Simulation summary

Within rev-vdW-DF2, solid Al(C11H20N2)(Me)3 (C11H20N2 has SMILES CC(C)(C)n1[c-][n+](C(C)(C)C)cc1) (4 formula units per primitive cell of the P21/c molecular crystal) is found to have a mean Al-C bond length of 2.054 Å, a shortest intermolecular H-H contact of 2.20 Å, a shortest intermolecular C-C contact of 3.40 Å, a shortest intermolecular C-H contact of 2.86 Å and a shortest intermolecular Al-C contact of 4.38 Å.